Relaxed structures from a DFT study of interstitial Li at the Si core of the 90° Shockley partial in SiC (F-43m)

They can include metastable forms and reference structures, such as a clean host or a free molecule. Learned potentials proposed many of the starting structures, and made any amorphous part.

The defect in the dipole's cell (C288LiSi288, net moment 1 μB), relaxed in r2SCAN:
577
Lattice="15.0888 -15.1411 0.0158 16.9147 15.1411 -0.0209 0 0 12.3218" pbc="T T T"
C 12.053 -10.416 0.01
Si 13.835 -9.778 0.01
C 8.442 -7.881 0.017
C 13.822 -7.883 0.007
Si 15.608 -7.252 0.006
C 15.645 -5.364 0.005
C 20.926 -5.38 0.006
Si 22.698 -4.785 0.023
Si 17.432 -4.731 0.003
C 22.752 -2.9 0.025
C 27.844 -2.918 0.008
C 17.539 -2.844 0.001
Si 2.86 -2.192 0.005
Si 14.042 -2.195 0.002
C 2.612 -0.306 0.031
C 14.299 -0.313 0.003
Si 0.805 0.324 0.003
Si 6.046 0.373 0.009
C 16.282 2.213 -0.002
C 27.267 2.157 0.006
Si 18.082 2.841 -0.005
Si 29.042 2.829 -0.006
Si 12.83 2.899 -0.001
C 18.155 4.734 0.001
C 23.549 4.681 0.029
C 12.868 4.764 0.006
Si 19.949 5.35 0.005
Si 25.35 5.326 0.006
Si 14.632 5.376 0.003
C 9.339 7.243 -0.003
C 14.636 7.255 0.006
C 19.964 7.251 0.003
Si 11.104 7.852 0.02
Si 16.399 7.886 0
Si 21.749 7.874 0.005
C 11.08 9.714 0.048
C 16.361 9.774 -0.003
C 21.715 9.782 -0.008
Si 12.825 10.354 0.006
Si 18.122 10.408 -0.008
C 18.024 12.298 -0.016
Si 14.467 12.907 -0.017
Si 10.924 0.499 0.135
Si 23.542 2.753 0.066
Si 24.521 -2.324 0.171
C 25.057 -0.5 0.607
Si 8.825 0.514 1.16
C 26.59 -0.495 1.317
C 13.051 -12.936 1.547
C 14.737 -10.406 1.549
C 20.03 -10.365 1.53
Si 16.504 -9.769 1.548
C 11.13 -7.889 1.547
C 16.489 -7.884 1.546
C 21.775 -7.88 1.538
Si 12.932 -7.254 1.549
Si 18.26 -7.248 1.544
C 12.968 -5.353 1.548
C 18.291 -5.368 1.544
Si 20.065 -4.751 1.546
Si 9.431 -4.706 1.513
Si 14.776 -4.727 1.546
C 20.149 -2.868 1.54
C 14.882 -2.837 1.548
C 9.41 -2.731 1.452
Si 16.699 -2.202 1.54
Si 11.363 -2.144 1.527
C 22.172 -0.382 1.49
C 16.94 -0.317 1.526
Si 18.763 0.312 1.498
Si 30.17 0.312 1.512
C 3.258 2.234 1.533
C 13.652 2.222 1.541
C 18.963 2.2 1.529
C 8.451 2.321 1.464
Si 20.795 2.802 1.534
Si 4.981 2.909 1.516
Si 15.431 2.85 1.541
Si 10.206 2.95 1.524
C 15.498 4.738 1.543
C 20.847 4.709 1.544
C 26.243 4.665 1.54
C 10.221 4.797 1.538
Si 6.696 5.405 1.507
Si 11.992 5.381 1.545
Si 17.276 5.366 1.541
C 17.29 7.259 1.542
Si 13.748 7.872 1.548
Si 19.068 7.886 1.541
C 13.712 9.749 1.549
C 19.038 9.786 1.537
Si 15.46 10.394 1.537
Si 20.811 10.425 1.536
C 15.368 12.28 1.525
Si 17.103 12.931 1.524
C 16.885 14.822 1.519
Si 14.811 -12.294 1.55
Si 11.131 -9.808 1.552
Si 23.545 -7.292 1.55
Si 7.542 -7.245 1.56
C 23.541 -5.445 1.56
C 7.543 -5.299 1.552
Si 25.29 -4.838 1.626
Li 7.538 -3.348 1.552
C 3.804 -2.815 1.555
Si 21.922 -2.271 1.554
Si 26.963 -2.33 1.556
Si 5.542 -2.106 1.574
C 11.764 -0.295 1.59
C 5.327 -0.24 1.61
Si 13.513 0.332 1.56
Si 3.467 0.354 1.563
Si 26.266 2.724 1.553
Si 22.653 5.322 1.569
C 11.989 7.244 1.557
C 22.665 7.251 1.551
C 25.262 -2.995 1.716
C 24.384 2.107 1.657
Si 23.918 0.231 1.87
C 9.111 -0.25 2.898
C 29.277 -0.337 3.012
Si 21.339 0.268 3.02
Si 27.399 0.263 2.964
Si 7.58 2.953 3.013
C 7.58 4.804 3.041
C 15.713 -12.925 3.089
Si 17.461 -12.282 3.093
C 12.049 -10.423 3.09
C 17.394 -10.4 3.087
Si 13.833 -9.782 3.088
Si 19.148 -9.757 3.081
C 8.442 -7.884 3.098
C 13.822 -7.888 3.087
C 19.13 -7.886 3.083
Si 15.607 -7.254 3.085
Si 20.893 -7.271 3.08
Si 10.242 -7.243 3.089
C 15.645 -5.366 3.085
C 20.902 -5.415 3.085
C 10.27 -5.313 3.082
Si 22.667 -4.844 3.093
Si 12.096 -4.705 3.091
Si 17.431 -4.732 3.083
C 22.675 -3.019 3.09
C 27.847 -2.904 3.103
C 12.169 -2.806 3.098
C 17.536 -2.847 3.08
C 6.621 -2.675 3.103
Si 2.852 -2.195 3.095
Si 14.036 -2.188 3.091
Si 19.325 -2.222 3.078
Si 8.678 -2.049 3.074
C 2.62 -0.305 3.087
C 14.304 -0.308 3.112
C 19.548 -0.334 3.057
Si 0.817 0.325 3.071
Si 16.111 0.323 3.086
Si 10.889 0.363 3.095
C 11.022 2.246 3.061
C 16.289 2.212 3.079
C 21.659 2.157 3.097
C 27.242 2.162 3.066
C 5.823 2.354 3.067
Si 18.089 2.839 3.074
Si 29.03 2.818 3.061
Si 12.799 2.858 3.077
C 12.85 4.738 3.084
C 18.16 4.734 3.079
C 23.546 4.68 3.13
Si 25.351 5.322 3.087
Si 9.344 5.401 3.074
Si 14.622 5.363 3.083
Si 19.955 5.351 3.084
C 14.629 7.245 3.086
C 9.338 7.253 3.083
C 19.972 7.259 3.081
Si 11.107 7.847 3.103
Si 16.395 7.881 3.082
Si 21.761 7.885 3.089
C 11.09 9.699 3.13
C 16.358 9.77 3.077
C 21.741 9.812 3.084
Si 12.825 10.357 3.095
Si 18.118 10.405 3.076
C 18.019 12.295 3.066
Si 14.462 12.916 3.057
Si 6.609 -4.7 3.158
Si 6.016 0.508 3.218
Si 23.531 2.754 3.187
Si 24.355 -2.348 3.268
C 23.845 -0.515 3.732
Si 8.109 0.524 4.255
C 22.306 -0.502 4.405
C 26.733 -0.382 4.549
C 8.44 2.328 4.549
C 13.037 -12.939 4.623
Si 14.806 -12.299 4.628
C 14.733 -10.409 4.629
C 20.029 -10.362 4.63
Si 11.149 -9.785 4.632
Si 16.502 -9.771 4.627
C 11.14 -7.877 4.627
C 16.487 -7.887 4.626
C 21.776 -7.879 4.621
Si 18.257 -7.252 4.623
Si 23.546 -7.282 4.638
Si 7.544 -7.249 4.646
Si 12.937 -7.249 4.626
C 12.975 -5.353 4.625
C 18.286 -5.375 4.624
C 23.543 -5.428 4.645
Si 20.059 -4.764 4.623
Si 9.37 -4.666 4.627
Si 14.779 -4.728 4.626
C 20.135 -2.891 4.621
C 3.8 -2.834 4.625
C 14.889 -2.841 4.625
C 9.422 -2.733 4.638
Si 21.904 -2.328 4.612
Si 26.957 -2.273 4.633
Si 16.702 -2.202 4.621
Si 5.562 -2.144 4.64
C 16.943 -0.318 4.622
Si 3.416 0.338 4.647
Si 13.45 0.343 4.648
Si 18.744 0.315 4.604
Si 30.149 0.309 4.571
C 3.253 2.23 4.622
C 13.642 2.224 4.621
C 18.951 2.205 4.618
Si 15.429 2.847 4.618
Si 20.775 2.817 4.622
Si 26.337 2.804 4.638
Si 4.977 2.914 4.62
Si 10.2 2.906 4.599
C 15.496 4.736 4.622
C 20.84 4.719 4.628
C 26.278 4.71 4.623
C 10.217 4.77 4.609
Si 6.698 5.404 4.593
Si 11.987 5.371 4.627
Si 17.276 5.363 4.62
C 11.987 7.236 4.639
C 17.288 7.255 4.621
C 22.663 7.254 4.633
Si 13.747 7.866 4.628
Si 19.066 7.882 4.622
C 13.715 9.741 4.629
C 19.03 9.778 4.617
Si 15.459 10.395 4.617
Si 20.8 10.418 4.625
C 15.366 12.285 4.603
Si 17.104 12.932 4.604
C 16.887 14.824 4.585
C 7.552 -5.314 4.652
Si 25.299 -4.827 4.685
C 25.277 -2.975 4.741
Si 11.32 -2.148 4.661
C 5.162 -0.283 4.68
C 11.586 -0.266 4.695
C 24.556 2.14 4.742
Si 22.646 5.334 4.651
Si 24.987 0.257 4.955
C 7.826 -0.281 5.96
Si 21.512 0.259 6.05
Si 8.323 -2.133 6.102
C 19.637 -0.337 6.103
C 29.36 -0.34 6.127
Si 27.565 0.262 6.082
C 21.691 2.158 6.139
C 5.874 2.258 6.143
Si 7.589 2.939 6.102
C 7.578 4.793 6.128
Si 9.345 5.389 6.148
C 18.027 12.298 6.147
Si 14.467 12.907 6.145
C 15.707 -12.926 6.171
Si 17.456 -12.282 6.172
C 12.053 -10.416 6.172
C 17.393 -10.397 6.168
Si 13.835 -9.778 6.171
Si 19.146 -9.739 6.162
C 8.444 -7.887 6.182
C 13.822 -7.883 6.168
C 19.135 -7.868 6.163
Si 15.608 -7.252 6.167
Si 20.904 -7.251 6.162
Si 10.242 -7.244 6.167
C 15.645 -5.364 6.167
C 20.926 -5.38 6.167
C 10.272 -5.329 6.152
Si 22.698 -4.785 6.184
Si 6.597 -4.698 6.185
Si 12.096 -4.714 6.164
Si 17.432 -4.731 6.165
C 22.752 -2.9 6.186
C 27.844 -2.918 6.169
C 6.526 -2.804 6.167
C 12.205 -2.824 6.165
C 17.539 -2.844 6.162
Si 2.868 -2.194 6.175
Si 14.043 -2.196 6.165
Si 19.336 -2.219 6.153
C 2.614 -0.308 6.192
C 14.3 -0.313 6.165
Si 0.807 0.323 6.165
Si 16.1 0.325 6.153
Si 6.051 0.365 6.178
C 16.283 2.213 6.16
C 27.267 2.157 6.167
C 11.075 2.347 6.153
Si 18.083 2.842 6.156
Si 23.542 2.753 6.227
Si 29.042 2.829 6.156
Si 12.83 2.899 6.161
C 18.156 4.735 6.162
C 23.55 4.68 6.191
C 12.869 4.765 6.167
Si 25.351 5.325 6.168
Si 14.632 5.377 6.164
Si 19.95 5.352 6.167
C 9.339 7.243 6.158
C 14.636 7.255 6.168
C 19.967 7.253 6.164
Si 11.104 7.852 6.181
Si 16.399 7.886 6.162
Si 21.754 7.884 6.171
C 11.08 9.714 6.209
C 16.36 9.774 6.158
C 21.729 9.789 6.16
Si 12.825 10.354 6.167
Si 18.121 10.408 6.157
Si 24.521 -2.324 6.332
Si 10.922 0.501 6.299
C 25.056 -0.5 6.768
Si 8.82 0.509 7.322
C 26.59 -0.494 7.478
C 9.412 -2.734 7.607
C 8.45 2.321 7.625
C 13.051 -12.936 7.708
Si 14.812 -12.294 7.711
C 14.737 -10.406 7.71
C 20.03 -10.365 7.691
Si 11.13 -9.806 7.713
Si 16.504 -9.769 7.708
C 11.13 -7.887 7.708
C 16.49 -7.884 7.706
C 21.774 -7.88 7.698
Si 12.93 -7.253 7.71
Si 23.545 -7.292 7.711
Si 7.544 -7.236 7.721
Si 18.26 -7.248 7.705
C 12.967 -5.353 7.709
C 18.291 -5.368 7.705
C 23.541 -5.445 7.721
C 7.551 -5.299 7.71
Si 20.065 -4.751 7.707
Si 9.369 -4.662 7.671
Si 14.774 -4.728 7.707
C 20.149 -2.868 7.701
C 3.823 -2.812 7.717
C 14.884 -2.837 7.709
Si 21.922 -2.271 7.715
Si 26.963 -2.33 7.717
Si 16.7 -2.202 7.701
Si 5.607 -2.142 7.729
Si 11.348 -2.148 7.686
C 22.172 -0.382 7.651
C 16.941 -0.317 7.688
Si 3.478 0.346 7.724
Si 13.509 0.33 7.721
Si 18.763 0.312 7.659
Si 30.171 0.312 7.673
C 3.259 2.23 7.694
C 13.652 2.221 7.702
C 18.964 2.201 7.69
Si 26.267 2.724 7.714
Si 15.431 2.85 7.702
Si 20.795 2.803 7.695
Si 4.981 2.908 7.676
Si 10.204 2.949 7.685
C 15.498 4.738 7.704
C 20.848 4.71 7.705
C 26.244 4.663 7.701
C 10.22 4.796 7.699
Si 22.654 5.325 7.73
Si 6.696 5.407 7.668
Si 11.992 5.381 7.706
Si 17.277 5.367 7.702
C 11.989 7.244 7.718
C 17.291 7.26 7.703
C 22.667 7.251 7.711
Si 13.747 7.872 7.709
Si 19.07 7.889 7.702
C 13.712 9.749 7.711
C 19.039 9.787 7.698
Si 15.459 10.394 7.698
Si 20.816 10.43 7.698
C 15.369 12.28 7.686
Si 17.105 12.931 7.685
C 16.886 14.822 7.68
Si 25.29 -4.838 7.787
C 5.335 -0.256 7.772
C 11.763 -0.296 7.75
C 24.384 2.106 7.818
C 25.262 -2.995 7.877
Si 23.918 0.231 8.031
C 9.097 -0.273 9.05
Si 27.399 0.263 9.125
C 12.05 -10.423 9.25
C 17.394 -10.401 9.248
Si 13.833 -9.782 9.249
Si 19.148 -9.757 9.241
C 13.823 -7.888 9.247
C 19.13 -7.887 9.244
Si 15.607 -7.254 9.246
Si 20.893 -7.271 9.241
Si 10.238 -7.233 9.245
C 15.646 -5.366 9.245
C 20.902 -5.415 9.246
C 10.258 -5.303 9.232
Si 12.086 -4.704 9.247
Si 17.432 -4.732 9.244
Si 6.65 -4.639 9.247
C 17.536 -2.847 9.242
Si 2.862 -2.196 9.248
Si 19.325 -2.222 9.239
Si 8.606 -2.098 9.168
C 2.622 -0.306 9.247
C 19.548 -0.334 9.218
C 29.277 -0.337 9.172
Si 0.819 0.325 9.231
Si 16.11 0.323 9.247
Si 21.339 0.268 9.181
Si 10.874 0.352 9.25
C 11.018 2.24 9.22
C 16.289 2.213 9.239
C 27.242 2.162 9.227
C 5.822 2.355 9.227
Si 18.089 2.84 9.235
Si 29.03 2.818 9.222
Si 12.796 2.855 9.237
Si 7.578 2.955 9.171
C 12.849 4.736 9.245
C 18.161 4.736 9.24
C 7.579 4.806 9.202
Si 25.351 5.322 9.247
Si 9.344 5.402 9.234
Si 14.621 5.362 9.243
Si 19.957 5.356 9.244
C 14.629 7.245 9.247
C 9.338 7.253 9.244
C 19.977 7.264 9.242
Si 16.395 7.881 9.242
Si 21.769 7.901 9.245
C 16.358 9.77 9.238
C 21.761 9.829 9.237
Si 18.119 10.406 9.234
C 18.024 12.296 9.226
Si 14.462 12.916 9.217
C 15.714 -12.926 9.25
Si 17.462 -12.283 9.253
C 8.443 -7.888 9.256
Si 22.667 -4.844 9.254
C 22.675 -3.019 9.251
C 27.846 -2.904 9.264
C 12.171 -2.806 9.254
C 6.646 -2.67 9.253
Si 14.034 -2.189 9.25
C 14.303 -0.308 9.272
C 21.66 2.157 9.258
Si 23.531 2.755 9.347
C 23.547 4.68 9.29
Si 11.107 7.847 9.264
C 11.089 9.699 9.291
Si 12.825 10.357 9.256
Si 24.355 -2.348 9.429
Si 6.013 0.507 9.371
C 23.845 -0.515 9.893
Si 8.109 0.528 10.394
C 22.306 -0.502 10.566
C 26.733 -0.382 10.71
Si 30.15 0.309 10.732
C 8.439 2.329 10.706
C 16.887 14.824 10.745
C 13.037 -12.939 10.784
Si 14.806 -12.299 10.789
C 14.733 -10.41 10.79
C 20.028 -10.361 10.791
Si 11.149 -9.784 10.79
Si 16.502 -9.771 10.788
C 11.14 -7.877 10.783
C 16.487 -7.887 10.787
C 21.776 -7.878 10.782
Si 18.257 -7.252 10.784
Si 23.546 -7.282 10.799
Si 7.544 -7.246 10.794
Si 12.937 -7.249 10.785
C 12.974 -5.353 10.781
C 18.286 -5.375 10.785
C 23.543 -5.428 10.807
C 7.552 -5.31 10.782
Si 20.059 -4.764 10.784
Si 25.299 -4.827 10.846
Si 9.369 -4.666 10.779
Si 14.779 -4.728 10.785
C 20.135 -2.892 10.782
C 3.805 -2.832 10.786
C 14.888 -2.841 10.785
C 9.418 -2.731 10.76
Si 21.905 -2.328 10.773
Si 26.957 -2.273 10.794
Si 16.701 -2.202 10.782
Si 5.567 -2.14 10.779
Si 11.315 -2.148 10.806
C 5.162 -0.281 10.84
C 16.943 -0.318 10.783
Si 3.415 0.339 10.805
Si 13.447 0.343 10.806
Si 18.744 0.315 10.765
C 3.253 2.231 10.783
C 13.641 2.223 10.781
C 18.952 2.206 10.778
Si 15.428 2.847 10.778
Si 20.775 2.818 10.783
Si 26.337 2.804 10.799
Si 4.977 2.915 10.779
Si 10.199 2.905 10.757
C 15.495 4.736 10.783
C 20.841 4.72 10.789
C 26.278 4.71 10.784
C 10.217 4.769 10.77
Si 22.646 5.335 10.809
Si 6.698 5.404 10.754
Si 11.986 5.371 10.787
Si 17.276 5.363 10.78
C 11.987 7.236 10.8
C 17.289 7.256 10.781
C 22.664 7.257 10.791
Si 13.747 7.866 10.788
Si 19.067 7.883 10.78
C 13.715 9.741 10.79
C 19.032 9.779 10.774
Si 15.459 10.395 10.777
Si 20.803 10.42 10.768
C 15.367 12.285 10.763
Si 17.104 12.932 10.762
C 25.277 -2.975 10.902
C 11.582 -0.267 10.853
C 24.556 2.14 10.903
Si 24.987 0.257 11.116
C 7.825 -0.263 12.11
Si 8.355 -2.075 12.174
Si 21.512 0.259 12.21
Si 27.565 0.262 12.243
C 15.707 -12.926 12.331
Si 17.455 -12.281 12.332
C 17.393 -10.396 12.329
Si 19.146 -9.739 12.323
C 19.135 -7.868 12.325
Si 10.245 -7.253 12.322
Si 20.904 -7.252 12.323
C 10.283 -5.336 12.303
Si 6.569 -4.739 12.281
Si 12.106 -4.714 12.32
C 6.528 -2.802 12.32
C 12.198 -2.824 12.321
Si 19.336 -2.219 12.314
C 19.636 -0.337 12.264
C 29.36 -0.34 12.288
Si 16.099 0.325 12.313
C 21.691 2.158 12.299
C 5.874 2.26 12.304
C 11.074 2.345 12.314
Si 7.59 2.94 12.261
C 7.579 4.792 12.288
Si 9.346 5.389 12.308
